Simulation summary

| formula | space group | system | functional | remark | result |
|---|---|---|---|---|---|
| As$_2$FeRhSr | I-4m2, No. 119 | neutral As-on-Fe antisite defect, 25-atom cell | r²SCAN | - | average DOS within approximately ±0.4 eV of the Fermi level 0.534 states/eV per atom |
| Mg2AuAg | Fm-3m | (110) surface, 9.2 Å film | HSE | doubtful | WF 4.00 eV |
| Fe$_2$LiN$_3$Sr$_2$ | C2/c, No. 15 | Co at the Fe position, 1 in 8 | r²SCAN+rVV10 | - | total spin magnetic moment of the cell 1 μB; highest spin magnetic moment among all atomic sites 2.670 μB |
| Ir2RhGa4 | I4/mmm | Ag substituting for Rh, 1 in 4 | r²SCAN | - | average DOS within approximately ±0.4 eV of the Fermi level 0.404 states/eV per atom |